Computed values

Pb3CdTe4 [Pm-3m] was studied in HSE06 with spin-orbit coupling, where its decrease in the HSE06 bandgap on including SOC equals 0.00 eV.